DFT results

[r2SCAN+rVV10] clean Rh(111) surface after uptake of 4.0 Cl atoms/nm², 0.75 nm² slab cell (remark: from a provisional projection; r2SCAN+rVV10's magnetism here may be an artefact): ICOHP averaged over the bonds from added Cl in a face-centred cubic (fcc) hollow to its 3 Rh neighbours = -1.82 eV, bond order (ICOBI) averaged over the bonds from added Cl in a face-centred cubic (fcc) hollow to its 3 Rh neighbours = 0.26